First-principles data

MoSe₂Te₂W (P6̄m2, No. 187), Ta_{W}, 1 in 4 by rev-vdW-DF2 → energy of substitution -1.02 eV
La₂O₉Si₃ (P6₃/m, No. 176), B_{Si}, 1 in 6 by LDA → energy of substitution 3.56 eV
GaN₄ScY₂ (R3̄m, No. 166), Ca_{Y}, 1 in 8 by PET-MAD-S 1.6+D3(BJ) (machine-learned potential) → energy of substitution 1.94 eV
lautite (AsCuS), Co_{Cu}, 1 in 8 by PBEsol (remark: doubtful: it includes the strain energy of another functional's geometry) → energy of substitution 0.37 eV